Calculated properties

low-density amorphous InGaZnO₄ (5.53 g/cm³), Zn atom (bonded to 4 O; 2.80 Å from the defect) at an O vacancy (charge 0; the missing O was bonded to 1 In, 1 Ga and 1 Zn; nearest metals Zn at 1.4 Å, Ga at 1.7 Å, In at 1.9 Å, Zn at 2.8 Å and Zn at 3.4 Å) / r²SCAN (remark: such values missed their lab check; a learned potential made the glass) / C_Q (e²qQ/h) of ⁶⁷Zn -24.7 MHz / electric field gradient asymmetry parameter 0.84
amorphous indium gallium zinc oxide with an atomic ratio of In:Ga:Zn = 1:3:6, Zn atom (bonded to 3 O; to 4 O without the defect; 2.52 Å from the defect) at an O vacancy (charge 0; the missing O was bonded to 1 Ga and 3 Zn; nearest metals Ga at 1.6 Å, Zn at 1.6 Å, Zn at 1.9 Å, Zn at 2.5 Å and Zn at 3.3 Å) / LAK on r2SCAN geometries (remark: such values missed their lab check; a learned potential made the glass) / C_Q (e²qQ/h) of ⁶⁷Zn 49.8 MHz
amorphous Ga-Zn oxide (Ga:Zn = 1:2), Zn atom (bonded to 5 O; 3.07 Å from the defect) at interstitial H (charge -1; as a hydroxyl; nearest metals Zn at 2.4 Å, Ga at 2.5 Å, Zn at 2.5 Å, Zn at 2.5 Å and Ga at 3.0 Å) / HSE06 on r2SCAN geometries (remark: such values missed their lab check; a learned potential made the glass; metals trap two of the electrons, and in HSE06 such forms are almost never as stable as charge +1) / C_Q (e²qQ/h) of ⁶⁷Zn 10.6 MHz
amorphous oxide of In and Zn in the atomic ratio 1:3, Zn atom (bonded to 5 O; to 4 O without the defect; 3.98 Å from the defect) at an O vacancy (charge +2; the missing O was bonded to 1 In and 3 Zn; nearest metals In at 2.1 Å, Zn at 2.3 Å, Zn at 2.7 Å, Zn at 3.1 Å and Zn at 3.2 Å) / LAK on r2SCAN geometries (remark: such values missed their lab check; a learned potential made the glass) / C_Q (e²qQ/h) of ⁶⁷Zn -25.3 MHz
amorphous oxide of In and Zn in the atomic ratio 1:2, Zn atom (bonded to 4 O; 3.50 Å from the defect) at an O vacancy holding two H (charge +2; as one H on metal and a hydroxyl; the missing O was bonded to 2 In and 2 Zn; nearest metals Zn at 1.9 Å, In at 2.0 Å, In at 2.3 Å, Zn at 3.0 Å and Zn at 3.5 Å) / HSE06 on r2SCAN geometries (remark: such values missed their lab check; a learned potential made the glass) / C_Q (e²qQ/h) of ⁶⁷Zn 29.0 MHz
amorphous indium gallium zinc oxide with an atomic ratio of In:Ga:Zn = 5:1:6, Zn atom (bonded to 4 O; 3.15 Å from the defect) at an O vacancy holding one H (charge -1; as H on metal; the missing O was bonded to 1 In, 1 Ga and 1 Zn; nearest metals In at 1.7 Å, In at 2.0 Å, In at 2.3 Å, Zn at 2.3 Å and Zn at 3.7 Å) / LAK on r2SCAN geometries (remark: such values missed their lab check; a learned potential made the glass; the structure isn't a minimum in HSE06; metals trap two of the electrons, and in HSE06 such forms are almost never as stable as charge +1) / C_Q (e²qQ/h) of ⁶⁷Zn 42.6 MHz
amorphous indium gallium zinc oxide with an atomic ratio of In:Ga:Zn = 2:1:3, Zn atom (bonded to 4 O; 3.85 Å from the defect) at an O vacancy (charge +2; the missing O was bonded to 2 In, 1 Ga and 1 Zn; nearest metals In at 2.4 Å, In at 2.5 Å, Zn at 2.6 Å, Ga at 2.8 Å and Zn at 2.9 Å) / HSE06 on r2SCAN geometries (remark: such values missed their lab check; a learned potential made the glass) / C_Q (e²qQ/h) of ⁶⁷Zn 25.9 MHz
amorphous indium gallium zinc oxide with an atomic ratio of In:Ga:Zn = 2:1:1, Zn atom (bonded to 4 O at 1.89 to 2.13 Å), undefected host, quenched structure no. 2 / r²SCAN (remark: such values missed their lab check; a learned potential made the glass) / C_Q (e²qQ/h) of ⁶⁷Zn 29.3 MHz / electric field gradient asymmetry parameter 0.82
amorphous In-Zn oxide (In:Zn = 1:5), Zn atom (bonded to 4 O; 3.69 Å from the defect) at an O vacancy holding two H (charge +2; as one H on metal and a hydroxyl; the missing O was bonded to 3 In; nearest metals In at 2.1 Å, In at 2.2 Å, In at 2.9 Å, Zn at 3.5 Å and In at 3.6 Å) / r²SCAN (remark: such values missed their lab check; a learned potential made the glass) / C_Q (e²qQ/h) of ⁶⁷Zn -17.8 MHz / electric field gradient asymmetry parameter 0.52
amorphous indium gallium zinc oxide with an atomic ratio of In:Ga:Zn = 4:2:3, Zn atom (bonded to 4 O at 1.94 to 2.12 Å), undefected host, quenched structure no. 2 / HSE06 on r2SCAN geometries (remark: such values missed their lab check; a learned potential made the glass) / C_Q (e²qQ/h) of ⁶⁷Zn 30.2 MHz
amorphous indium gallium zinc oxide with an atomic ratio of In:Ga:Zn = 1:1:4, Zn atom (bonded to 4 O; 3.43 Å from the defect) at an O vacancy (charge 0; the missing O was bonded to 1 In, 1 Ga and 1 Zn; nearest metals In at 1.1 Å, Zn at 1.8 Å, Ga at 2.9 Å, Zn at 3.1 Å and Zn at 3.3 Å) / HSE06 on r2SCAN geometries (remark: such values missed their lab check; a learned potential made the glass) / C_Q (e²qQ/h) of ⁶⁷Zn -13.1 MHz
amorphous indium gallium zinc oxide with an atomic ratio of In:Ga:Zn = 2:1:2, Zn atom (bonded to 5 O at 1.96 to 2.22 Å), undefected host, quenched structure no. 2 / HSE06 on r2SCAN geometries (remark: such values missed their lab check; a learned potential made the glass) / C_Q (e²qQ/h) of ⁶⁷Zn 14.6 MHz
amorphous oxide of In and Zn in the atomic ratio 2:1, Zn atom (bonded to 5 O at 1.94 to 2.26 Å), undefected host, quenched structure no. 1 / LAK on r2SCAN geometries (remark: such values missed their lab check; a learned potential made the glass) / C_Q (e²qQ/h) of ⁶⁷Zn 21.9 MHz
amorphous oxide of Ga and Zn in the atomic ratio 1:1, Zn atom (bonded to 4 O at 1.87 to 2.11 Å), undefected host, quenched structure no. 2 / HSE06 on r2SCAN geometries (remark: such values missed their lab check; a learned potential made the glass) / C_Q (e²qQ/h) of ⁶⁷Zn -26.0 MHz
amorphous indium gallium zinc oxide with an atomic ratio of In:Ga:Zn = 5:1:3, Zn atom (bonded to 4 O; 3.85 Å from the defect) at an O vacancy (charge 0; the missing O was bonded to 3 In and 1 Ga; nearest metals In at 2.0 Å, In at 2.1 Å, In at 2.3 Å, Ga at 2.6 Å and In at 3.5 Å) / r²SCAN (remark: such values missed their lab check; a learned potential made the glass; it may ionize in a larger cell; the sign means little, as η is near 1) / C_Q (e²qQ/h) of ⁶⁷Zn 12.4 MHz / electric field gradient asymmetry parameter 0.94
amorphous Ga-Zn oxide (Ga:Zn = 2:1), Zn atom (bonded to 4 O; 3.14 Å from the defect) at an O vacancy (charge +2; the missing O was bonded to 1 Ga and 2 Zn; nearest metals Ga at 1.9 Å, Zn at 2.9 Å, Ga at 2.9 Å, Zn at 3.0 Å and Zn at 3.1 Å) / LAK on r2SCAN geometries (remark: such values missed their lab check; a learned potential made the glass; the sign means little, as η is near 1) / C_Q (e²qQ/h) of ⁶⁷Zn -35.5 MHz
amorphous oxide of Ga and Zn in the atomic ratio 1:5, Zn atom (bonded to 4 O; 3.64 Å from the defect) at an O vacancy (charge 0; the missing O was bonded to 2 Ga and 1 Zn; nearest metals Ga at 1.4 Å, Ga at 1.6 Å, Zn at 1.7 Å, Zn at 3.3 Å and Zn at 3.4 Å) / r²SCAN (remark: such values missed their lab check; a learned potential made the glass) / C_Q (e²qQ/h) of ⁶⁷Zn 21.5 MHz / electric field gradient asymmetry parameter 0.52
amorphous indium gallium zinc oxide with an atomic ratio of In:Ga:Zn = 1:1:2, Zn atom (bonded to 4 O at 1.91 to 2.09 Å), undefected host, quenched structure no. 1 / r2SCAN with semicore states (remark: such values missed their lab check; a learned potential made the glass; the sign means little, as η is near 1) / C_Q (e²qQ/h) of ⁶⁷Zn 17.2 MHz
amorphous indium gallium zinc oxide with an atomic ratio of In:Ga:Zn = 3:1:2, Zn atom (neighbours O at 1.94, 2.04, 2.16 and 2.21 Å; H at 1.66 Å; nearest metal Zn at 2.90 Å; 1.66 Å from the defect) at interstitial H (charge -1; as H on metal; nearest metals Zn at 1.7 Å, In at 2.0 Å, Ga at 2.9 Å, Zn at 2.9 Å and Zn at 3.2 Å) / r²SCAN (remark: such values missed their lab check; a learned potential made the glass; usually not the lowest form at this charge) / C_Q (e²qQ/h) of ⁶⁷Zn -24.0 MHz / electric field gradient asymmetry parameter 0.33